We ran HSE06 on r2SCAN+rVV10 geometries on Sr4Zr3O10 (Ruddlesden-Popper) (at equilibrium lattice parameters) (remark: not checked against measurements; the Ruddlesden-Popper cell can't hold tilts that may lower it) and found that its energy relative to 3 perovskite SrZrO3 + 1 rock-salt SrO is 61.9 meV per formula unit.